Simulation summary

DFT (PBEsol) run on CsK3Pd2Cl8 (space group Fmmm, #69) finished: energy of formation = -1.4 eV per atom
DFT (PBE) run on Ni3Cd2Sn2 (space group C2/m, #12) finished: volume = 18 Å³ per atom